Computed values

Crystal	Case	Theory	Remark	Activation energy of the forward reaction [eV]
dangling bond of O3≡Si• type near the Si(001)/SiO2 interface	3.1 Å into the amorphous SiO2 from interface 1, total charge 0, reaction: Si• + HF → Si-F + H	HISS	one path at one site in one model; not checked against measurements	1.03